{"formula": "dissociation of adsorbed Ta(CH3OH)(NH) to adsorbed Ta(NH) and CH3OH on N-terminated ε-TaN(10-11)", "xc": "rev-vdW-DF2", "length of the breaking Ta-O bond in the transition state [Å]": 2.93, "magnitude of the TS imaginary frequency with the slab atoms held fixed [1/cm]": 101, "net Bader charge of the adsorbate at the transition state [e]": 0.45, "ZPE correction to E_a,fwd [eV]": -0.04}